- gas-phase dissociation AlH(NMe2)2⁻ → AlH(NMe2) + NMe2⁻: ωB97M-V//ωB97X-D3(BJ) (remark: not checked against measurements; the ion is at best metastable) dissociation energy at 0 K 3.23 eV